DFT results

Task: estimate the r²SCAN+rVV10 result for the reaction O-H* + Ti(OiPr)4 → O-Ti(OiPr)3* + iPrOH (first ligand exchange) on hydroxylated (111) surface of bixbyite-type In₂O₃, bearing 3.4 bridging OH groups per square nanometre (1.78 nm² surface cell).
Answer: Ti-O bond length of the newly formed bond in the product 1.76 Å

Task: estimate the r²SCAN+rVV10 result for the reaction O-H* + Ti(OiPr)4 → O-Ti(OiPr)3* + iPrOH (first ligand exchange) on hydroxylated monoclinic HfO₂(001) with 7.6 bridging OH/nm² (1.06 nm² surface cell).
Answer: Ti-O bond length of the newly formed bond in the product 1.88 Å

Task: estimate the r²SCAN+rVV10 result for the reaction O-H* + Ti(OiPr)4 → O-Ti(OiPr)3* + iPrOH (first ligand exchange) on hydroxylated monoclinic ZrO2(001), with 7.5 bridging OH per nm² (1.07 nm² cell).
Answer: Ti-O bond length of the newly formed bond in the product 2.11 Å

Q: What does r²SCAN+rVV10 give for the reaction O-Ti(NMe2)3* + H2O → O-Ti(NMe2)2(OH)* + HNMe2 (co-reactant's ligand exchange; following O-H* + Ti(NMe2)4 → O-Ti(NMe2)3* + HNMe2; the grafted Ti is bonded to one O of the surface) on hydroxylated anatase TiO2(001), with 4.7 terminal OH per nm² (1.28 nm² cell)?
A: The Ti-O bond length of the newly formed bond in the product is 1.78 Å.

Task: estimate the r²SCAN+rVV10 result for the reaction O-H* + Ti(NMe2)4 → O-Ti(NMe2)3* + HNMe2 (Ti(NMe2)4 = tetrakis(dimethylamido)titanium) on non-crystalline SiO₂ with 4.1 surface OH groups per square nanometer (1.45 nm² supercell) (remark: one patch of a glass that a learned potential made; the slab has a lower form).
Answer: length of the new Ti-O bond in the product 1.95 Å